Simulation summary

Within r2SCAN meta-GGA, a nearest-neighbor Mg_Si–As_Si pair in 4H-SiC (space group P63mc, hexagonal) (4H polytype, charge -1, C1 symmetry) (remark: the structure may be metastable in r2SCAN) is found to have a mean separation of the defect's magnesium atom from 4 neighbouring carbon atoms of 2.078 Å and a net spin magnetic moment of 0 μB.